Simulation summary

Compound, Symmetry, Functional, Mass per unit volume [g/cm³], ΔE vs. competing phases [meV/atom], Cohesive energy [eV atom⁻¹]
barium hexafluorozirconate (BaZrF₆), Fm3̄m, DFT-PBE, 2.85, -15, 5.73